According to DFT-r2SCAN, Cl<sub>4</sub>Mg<sub>5</sub>Na<sub>4</sub>Se<sub>5</sub> in I4/mmm, tetragonal has a ΔH<sub>f</sub> of -1.73 eV/atom.
According to r²SCAN+rVV10, LiCuThI<sub>6</sub> (lithium copper thorium iodide) in R3, rhombohedral has a ΔH<sub>f</sub> of -1.09 eV/atom.
According to DFT-r2SCAN, the La-Pd-Bi compound LaPdBi in F-43m, cubic has a ρ<sub>calc</sub> of 9.09 g cm⁻³, a signed distance to the hull of all other phases (positive above) of -95 meV/atom and a cohesion energy of 4.54 eV/atom.
At the Boltzmann equation in r²SCAN+rVV10 level, Cl<sub>8</sub>MgO<sub>6</sub>Tb<sub>6</sub> in P-3m1, trigonal (temperature: 300) shows a directionally averaged lattice thermal conductivity κ<sub>L</sub> at 300 K from the r2SCAN phonon BTE of 10.60 W/m-K, a κ<sub>L</sub>,max/κ<sub>L</sub>,min at 300 K (r2SCAN, BTE) of 29.82, a mean fractional phonon linewidth at T = 300 K from r²SCAN Boltzmann transport calculations of 1.5 % and a r2SCAN BTE coherent share of κ<sub>lat</sub> at 300 K of 1 %.
According to r²SCAN+rVV10, CsPbBr<sub>3</sub> (cesium lead tribromide) in P6<sub>3</sub>/mmc, hexagonal has a frequency of the lowest-lying optical mode of 8 cm-1 and a maximum phonon frequency ω<sub>max</sub> of 154 cm-1.
At the r²SCAN+rVV10 level, Li<sub>4</sub>ZnSi<sub>2</sub> (lithium zinc silicide) in R-3m, rhombohedral (wavelength: 633, thickness: 10) shows a variation of reflectance R with polarisation at 633 nm of 1 points.
At the DFT-PBEsol level, LiNi<sub>2</sub>P<sub>2</sub> (lithium nickel phosphide) in I4/mmm, tetragonal shows a ρ<sub>calc</sub> of 4.90 g cm⁻³ and a DOS at the Fermi level of 0.49 per eV per atom.
At the r²SCAN, of the electrons alone, at long wavelengths level, K<sub>2</sub>ScReO<sub>6</sub> (potassium scandium rhenium oxide) in Fm-3m, cubic shows an index of refraction of 2.252 and a birefringence magnitude of 0.000.
According to DFT-HSE06, MgAlTe2I in P3m1 has a computed E<sub>gap</sub> of 2.00 eV.
According to DFT-r2SCAN, NaCaN<sub>2</sub> (sodium calcium nitride) in Imm2, orthorhombic has a cell volume per atom of 14.5 Å^3/atom.
At the DFT-PBEsol level, La2Cu2Cd in P4/mbm shows a cell volume per atom of 23.1 Å^3/atom.
At the DFT-HSE06 level, LiBa2CuH6 in P4/mmm shows a computed E<sub>gap</sub> of 1.79 eV.
According to r²SCAN+rVV10, GePb<sub>2</sub>Se<sub>3</sub> in P-3m1, trigonal has a ΔH<sub>f</sub> of -0.48 eV/atom.
According to r²SCAN with independent particles and G0W0's gap, CaMgSi in P4/nmm has an electronic contribution to the relative permittivity at the independent-particle level of 14.34 and a difference in optical absorption threshold between polarizations of 0.81 eV.
At the DFT-r2SCAN level, CKO<sub>2</sub>Ti<sub>2</sub> in P-3m1, trigonal shows a ΔH<sub>f</sub> of -2.11 eV/atom.
According to a relaxation time of 10 fs in r²SCAN with spin-orbit coupling, PdCl<sub>2</sub> (palladium chloride) in C2/c, monoclinic (temperature: 600, doping: 21) has a maximum n-type power factor at 600 K (τ = 10 fs) of 36.7 μW/(cm K²) and a p-type power factor maximised over carrier concentration at 600 K for a 10 fs scattering time of 27.2 μW/(cm K²).
According to DFT-PBEsol, the Mg-Hg-In compound MgHgIn in P4mm, tetragonal has a cell volume per atom of 22.3 Å^3/atom.
According to evGW0 from PBE, Mg<sub>2</sub>OsH<sub>6</sub> (magnesium osmium hydride) in Fm-3m, cubic has a minimum vertical QP gap in eigenvalue-only self-consistent GW with fixed W (evGW0) of 5.05 eV.
According to r²SCAN, of the electrons alone, at long wavelengths, KN3 in C2/m has an index of refraction of 1.466 and a birefringence magnitude of 0.360. Experimentally, KN3 (I4/mcm) has a size of the birefringence of 0.14 (at 589 nm, approximate value).
According to DFT-r2SCAN, CaTiN<sub>2</sub> (calcium titanium nitride) in P4/nmm, tetragonal has a computed smallest direct band-gap energy E<sub>g</sub>,dir of 1.17 eV.
At the r²SCAN+rVV10 level, AsCl<sub>5</sub>Cs<sub>2</sub> in I4mm, tetragonal (remark: without LO-TO splitting) shows a highest phonon wavenumber at q = 0 (without LO–TO splitting) of 371 cm-1.
At the r²SCAN+rVV10 level, H<sub>2</sub>ILuO<sub>5</sub> in P1, triclinic shows a ΔH<sub>f</sub> of -1.60 eV/atom.
According to HSE06+D3, MoS2 in P63/mmc has a computed E<sub>gap</sub> of 1.23 eV.
At the DFT-r2SCAN level, DyWN<sub>2</sub> (dysprosium tungsten nitride) in P6<sub>3</sub>/mmc, hexagonal (remark: 4f moments left out) shows a magnetization M of 0.00 Bohr magnetons per atom.